First-principles data

* SrMgAgAl₂ (Imm2, no. 44): rev-vdW-DF2 density of states within about 0.4 eV of the Fermi energy 0.471 states/eV per atom
* InGa₃N₃As (Cm, no. 8), substitutional C impurity at the N site (next to 3 Ga and 1 In), 1 of 12 replaced: DFT-HSE06 density of states within about 0.4 eV of the Fermi energy 0.069 states/eV per atom
* La₄Te₂SeS (P2/m, no. 10), substitutional Cl impurity at the Se site, 1 of 4 replaced: optB88-vdW (remark: doubtful: the average over energy may be far from the value at the Fermi level itself, and can even change the other way) density of states within about 0.4 eV of the Fermi energy 0.479 states/eV per atom
* Ag₉Ga₂Sn (P4/mmm, no. 123): rSCAN (remark: doubtful) density of states within about 0.4 eV of the Fermi energy 0.326 states/eV per atom
* Mg6ZnIn2 (P-62m), Cd substituting for Mg (12-fold site), 1 in 18: DFT-PBEsol density of states within about 0.4 eV of the Fermi energy 0.391 states/eV per atom
* Sc6Ru5Co (Immm), neutral Sc vacancy (next to 2 Co and 6 Ru), 24-atom cell: DFT-r2SCAN density of states within about 0.4 eV of the Fermi energy 0.900 states/eV per atom
* La₆CO₅ (C2/m, no. 12), neutral La monovacancy (site 1 of 2), supercell of 36 atoms: DFT-PBEsol density of states within about 0.4 eV of the Fermi energy 0.340 states/eV per atom
* WTiC₂ (Pmm2, no. 25), neutral C monovacancy (next to 4 Ti and 2 W), supercell of 32 atoms: DFT-PBEsol density of states within about 0.4 eV of the Fermi energy 0.731 states/eV per atom
* Hf₂CuAs₄ (P-4m2, no. 115), neutral As-on-Cu antisite defect, supercell of 28 atoms: DFT-PBEsol density of states within about 0.4 eV of the Fermi energy 0.351 states/eV per atom
* V₇Ir (I4/mmm, no. 139), neutral Ir monovacancy, supercell of 32 atoms: GAM density of states within about 0.4 eV of the Fermi energy 1.215 states/eV per atom
* Fe₅Co (P4/mmm, no. 123), neutral Fe monovacancy (site 1 of 3), supercell of 24 atoms: SCAN+rVV10 density of states within about 0.4 eV of the Fermi energy 0.567 states/eV per atom, spin polarization near the Fermi level -38.24 %, total magnetization of the cell 57.3 Bohr magnetons, largest local spin magnetic moment μ_spin 2.808 Bohr magnetons
* Zr₂TiGa₂ (C2/m, no. 12), substitutional Mo impurity at the Ti site, 1 of 7 replaced: DFT-r2SCAN density of states within about 0.4 eV of the Fermi energy 0.873 states/eV per atom
* Mg3Y3Hg3TlIn2 (Imm2): DFT (LDA) density of states within about 0.4 eV of the Fermi energy 0.330 states/eV per atom
* Nb4VMo3Cr16 (P-43m): DFT-PBEsol density of states within about 0.4 eV of the Fermi energy 1.272 states/eV per atom, alloy formation enthalpy from the F-43m parent compounds NbVCr₄ and NbMoCr₄ 0.382 meV/atom
* La₃PdAl₃Si₂ (P31m, no. 157), neutral Si-on-Al antisite defect, supercell of 27 atoms: OFR2 density of states within about 0.4 eV of the Fermi energy 0.447 states/eV per atom
* 1T-zirconium ditelluride (P-3m1, no. 164), substitutional Mo impurity at the Zr site, 1 of 9 replaced: r2SCAN+rVV10 density of states within about 0.4 eV of the Fermi energy 0.262 states/eV per atom, spin polarization near the Fermi level 19.13 %, total magnetization of the cell 2.663 Bohr magnetons, largest local spin magnetic moment μ_spin 2.137 Bohr magnetons
* Pt3Cu2Al10 (C2/m): rVV10 (remark: doubtful: the k-mesh, or the interpolation on it, may be too coarse) density of states within about 0.4 eV of the Fermi energy 0.361 states/eV per atom
* MgInVO4 (Imma), Cd substituting for In, 1 in 4: DFT-PBEsol density of states within about 0.4 eV of the Fermi energy 0.410 states/eV per atom, spin polarization near the Fermi level 99.04 %, total magnetization of the cell 7.001 Bohr magnetons, largest local spin magnetic moment μ_spin 1.600 Bohr magnetons
* Cu₅Se₂O (P2₁/m, no. 11), substitutional S impurity at the Se site, 1 of 8 replaced: DFT-r2SCAN density of states within about 0.4 eV of the Fermi energy 0.362 states/eV per atom
* CuFeCoGe₂ (P2/c, no. 13), substitutional Au impurity at the Cu site, 1 of 6 replaced: DFT-r2SCAN density of states within about 0.4 eV of the Fermi energy 0.586 states/eV per atom
* La2Pd4AgSi3 (P-4m2), Au substituting for Pd (site 2 of 3), 1 in 16: DFT-r2SCAN density of states within about 0.4 eV of the Fermi energy 0.517 states/eV per atom
* Y3PdNiCuAl3 (P3), neutral Y vacancy, 27-atom cell: DFT-PBEsol density of states within about 0.4 eV of the Fermi energy 0.700 states/eV per atom
* InTiO₂ (C2/m, no. 12): DFT-PBEsol density of states within about 0.4 eV of the Fermi energy 0.768 states/eV per atom, Voigt–Reuss–Hill shear modulus 45.48 GPa, Young's modulus (Voigt–Reuss–Hill average) 122.2 GPa, Poisson's ratio νH in the Hill approximation 0.343, isotropic aggregate VP 5.798 km/s, transverse wave speed cT in a polycrystalline solid 2.835 km/s
* Ta₂TiPt₂Se₁₀ (P1, no. 1), neutral Se interstitial, supercell of 30 atoms: DFT (LDA) density of states within about 0.4 eV of the Fermi energy 0.345 states/eV per atom
* MgLaAu₄Zn₂ (R-3m, no. 166): DFT-r2SCAN density of states within about 0.4 eV of the Fermi energy 0.396 states/eV per atom
* Ge₃Si₈C (Cm, no. 8), neutral Ge monovacancy (next to 2 Ge and 2 Si), supercell of 36 atoms: r2SCAN+SOC density of states within about 0.4 eV of the Fermi energy 0.102 states/eV per atom
* ScHfPtPd (F-43m, no. 216), neutral Sc-on-Hf antisite defect, supercell of 32 atoms: DFT-HSE06 density of states within about 0.4 eV of the Fermi energy 0.554 states/eV per atom
* Nb₄IrPd₃Si₄ (Pm, no. 6), neutral C interstitial, supercell of 24 atoms: mBEEF density of states within about 0.4 eV of the Fermi energy 0.492 states/eV per atom
* In₃GaN₂As₂ (Amm2, no. 38), neutral N-on-As antisite defect, supercell of 32 atoms: DFT-PBEsol density of states within about 0.4 eV of the Fermi energy 0.165 states/eV per atom
* WC-type molybdenum monocarbide, substitutional Ga impurity at the Mo site, 1 of 18 replaced: r2SCAN+SOC density of states within about 0.4 eV of the Fermi energy 0.281 states/eV per atom
* Pd₂InS₃ (P-3m1, no. 164), substitutional Pb impurity at the In site, 1 of 6 replaced: DFT-PBEsol density of states within about 0.4 eV of the Fermi energy 0.441 states/eV per atom
* Sr₂PtZn₃Ge₄ (P-4m2, no. 115), neutral Ge-on-Zn antisite defect (5-fold site), supercell of 30 atoms: HISS density of states within about 0.4 eV of the Fermi energy 0.245 states/eV per atom